Simulation summary

PBEsol run on anatase HfO2 (I41/amd) finished: calculated smallest direct gap = 4.523 eV [experiment: HfO2 (phase not stated): smallest direct gap 5.9 eV]
LDA run on TaNbC2 (Pmm2), on the lattice of TaNbN2 finished: density of states within about 0.2 eV of the Fermi level = 0.685 states/eV per atom, mean Fermi velocity = 4.118 10⁵ m/s
r²SCAN run on ordered Sn0.125Ge0.25Si0.625 (#156), external pressure of 4 GPa finished: lattice constant a = 3.904 Å, lattice constant c = 12.93 Å, density = 3.935 g/cm³, mean distance to the nearest neighbour = 2.373 Å, shortest distance from Si to its first shell of neighbours = 2.325 Å, longest distance from Si to its first shell of neighbours = 2.558 Å
HSE06@PBE run on ordered Ba0.5Sr0.5HfO3 (#225), -3.6% (001) biaxial strain, out-of-plane dimension fixed finished: calculated smallest direct gap = 5.467 eV
SevenNet-l3i5 (machine-learned potential) run on karrooite (MgTi2O5), (001)-plane biaxial strain: -1% finished: energy relative to the unstrained cell = 2.540 meV/atom, mean in-plane stress, positive in tension = -3.518 GPa
PBE+U run on Sr2YFe3O8 (P4/mmm) finished: largest spin moment on one atom = 4.170 μB
r²SCAN run on Cu3Au-type PdCu3 (remark: without LO-TO splitting) finished: top optical phonon = 242 cm⁻¹
HSE06@PBE run on ordered Ba0.5Ca0.5WO4 (#82) finished: calculated smallest direct gap = 6.146 eV
rSCAN run on HfZrSe4, sheet, +2% biaxial strain in its plane finished: electron affinity = 5.10 eV
PBEsol run on titanium vanadium oxide (Ti3VO8) (#8) finished: energy of formation = -2.93 eV per atom
LDA (VWN) run on magnesium cadmium zinc oxide (MgCdZnO3) (#156) finished: mean electron mass = 0.20 electron masses
PBEsol run on InGaSb2 (F-43m) finished: volume = 31.4 Å³ per atom
PBEsol run on σ-Ta2Al (P42/mnm), -0.5% uniaxial strain along [110] finished: volume = 16.7 Å³ per atom
PW91 run on ordered MgS0.5Se0.5 (#160) finished: volume = 25.5 Å³ per atom
LDA run on magnesium tin oxide (MgSnO2) (#74), +1.5% [010] uniaxial strain, lateral dimensions fixed finished: energy relative to the unstrained cell = 2.558 meV/atom, uniaxial stress, positive in tension = 3.359 GPa
LDA run on Pb4SSeTe2 (R3m), +1% biaxial strain in the (0001) plane finished: energy relative to the unstrained cell = 1.267 meV/atom, mean in-plane stress, positive in tension = 0.720 GPa